DFT results

Crystal	Space group	Functional	ΔE(2+ → 3+) [eV per ion]	Divalent-to-trivalent volume collapse [%]
Ce-Cu-Zn compound CeCu2Zn3	P6/mmm	r2SCAN+U	-3.13	4.5